Q: What does r2SCAN+SOC give for the (100) Pt5Cu2Ga surface (Pbam, no. 55) (8.1 Å film)?
A: The density of states within about 0.2 eV of the Fermi level is 0.812 states/eV per atom.

Task: estimate the HSE06 hybrid DFT result for RbAuS2 (P4/mbm, no. 127).
Answer: elastic constant C44 7.49 GPa, Poisson's ratio (Hill average) 0.286, longitudinal speed of sound in a polycrystal 2.792 km/s, transverse speed of sound in a polycrystal 1.528 km/s and elastic Debye temperature 168.2 K

Task: estimate the MACE-MPA-0+D3(BJ) (machine-learned potential) result for substitutional Sb on the Cd site (Sb_Cd) in cadmium(II) selenide (CdSe) (Fm-3m, no. 225) (1 in 16).
Answer: substitution energy 0.32 eV

Q: What does r2SCAN meta-GGA give for the (11-20) surface of MgHf4InN2 (P-6m2) (4.8 Å film)?
A: The surface energy is 1.83 J/m2.

Task: estimate the HSE12s result for the (110) Pd5Zn4Al surface (P4/mmm, no. 123) (8.8 Å film) (remark: doubtful: it includes the strain energy of another functional's geometry).
Answer: surface energy 1.21 J/m2

Q: What does r2SCAN+D3(BJ)-ATM give for InBiO2 (R-3m)?
A: The formation energy is -1.39 eV/atom.

Q: What does HSEsol give for the (110) CuGaOS surface (P2_1/c, no. 14) (8.9 Å film) (remark: doubtful: it includes the strain energy of another functional's geometry)?
A: The surface energy is 0.41 J/m2.

Task: estimate the HSE06+D3 result for HfTiSnSe5S (Cm, no. 8).
Answer: density 5.765 g/cm³, mean distance to the nearest neighbour 2.559 Å, lattice constant a 14.18 Å, lattice constant b 3.675 Å, lattice constant c 8.933 Å and β of the conventional cell 107.2 °

Q: What does HSE06 hybrid DFT give for substitutional Au on the Zn site (Au_Zn) in CsMg2Zn2As3 (Pmmm, no. 47) (1 in 8)?
A: The theoretical widest gap near the Fermi level is 1.398 eV and the theoretical gap between filled and empty levels is 0.000 eV.

Q: What does r2SCAN+rVV10 give for a neutral Se-on-Mo antisite (site 2 of 2) in NbWMo2Se8 (Cm) (24-atom cell, from the pure elements)?
A: The formation energy is 5.10 eV.

Q: What does HSEsol give for the (10-10) D019 Ti3Sn surface (P6_3/mmc, no. 194) (5.1 Å film)?
A: The work function is 4.54 eV.

Q: What does r2SCAN meta-GGA give for ScPdAuAg (I-4m2, no. 119)?
A: The density of states within about 0.2 eV of the Fermi level is 0.397 states/eV per atom and the mean Fermi velocity is 5.131 10⁵ m/s.